First-principles data

WFe4Pt5 (space group P4/mmm) by DFT-r2SCAN → states at the Fermi level 0.57 per eV per atom
Fe5Pt6Zn (space group C2/m, No. 12) by DFT-r2SCAN → states at the Fermi level 0.41 per eV per atom
Sr2GaSbAs (space group P21/m, No. 11) by r2SCAN+rVV10 → states at the Fermi level 0.42 per eV per atom
LaGaSnGe (space group Pmmm, No. 47) by DFT-r2SCAN → states at the Fermi level 0.42 per eV per atom
SrMg2In9 (space group P4/mmm, No. 123) by DFT-r2SCAN → states at the Fermi level 0.44 per eV per atom
La2Rh3AlSi4 (space group P-4m2, No. 115) by DFT-r2SCAN → states at the Fermi level 0.50 per eV per atom
Mg5InAl (space group P4/mmm) by DFT-r2SCAN → states at the Fermi level 0.32 per eV per atom
Ti8V2Co (space group C2/m, No. 12) by DFT-r2SCAN → states at the Fermi level 0.79 per eV per atom
MgAuZn3 (space group P21/m) by DFT-r2SCAN → states at the Fermi level 0.32 per eV per atom
V5GaSi2 (space group I4/mcm, No. 140) by DFT-r2SCAN → states at the Fermi level 0.76 per eV per atom
ZrTaAl2 (space group Pnma, No. 62) by DFT-r2SCAN → states at the Fermi level 0.41 per eV per atom
Nb2S3 (space group C2/m) by DFT-r2SCAN → states at the Fermi level 0.36 per eV per atom
BaAg2Sn2 (space group I4/mmm, No. 139) by DFT-r2SCAN → states at the Fermi level 0.50 per eV per atom
Ca3MgPd3 (space group Cmcm, No. 63) by DFT-r2SCAN → states at the Fermi level 0.36 per eV per atom
CoPd2S2 (space group Ibam) by DFT-r2SCAN → states at the Fermi level 0.48 per eV per atom
Pt2Cu5Al (space group Pbam, No. 55) by DFT-r2SCAN → states at the Fermi level 0.24 per eV per atom
Sr2AgAuSb2 (space group P-6m2) by r2SCAN+rVV10 → states at the Fermi level 0.014 per eV per atom
HfTa4Mo5 (space group P4/mmm) by DFT-r2SCAN → states at the Fermi level 0.88 per eV per atom
Y3As2S (space group Immm, No. 71) by DFT-r2SCAN → states at the Fermi level 0.25 per eV per atom
NiRuAs (space group F-43m, No. 216) by DFT-r2SCAN → states at the Fermi level 0.47 per eV per atom
La2Ni3PdP4 (space group P-4m2, No. 115) by DFT-r2SCAN → states at the Fermi level 0.37 per eV per atom
Mg8Al (space group I4/mmm, No. 139) by DFT-r2SCAN → states at the Fermi level 0.36 per eV per atom
BaAgIn2Pb (space group I4mm, No. 107) by DFT-r2SCAN → states at the Fermi level 0.26 per eV per atom
Ir3Ga2B (space group Pmm2) by DFT-r2SCAN → states at the Fermi level 0.24 per eV per atom